monoclinic Zr8C3N2 (space group C2/m, #12)
functional: r2SCAN, from the optical spectrum
plasma energy of the free electrons: 2.83 eV